Simulation summary

Compound & Space group & Theory & Formation energy [eV per atom] \\
\hline
Y3MgIr2PdZn2 & Amm2 & DFT-r2SCAN & -0.75 \\
Mg(H2PO4)2·2H2O & P2_1/c & r2SCAN+rVV10 & -1.77 \\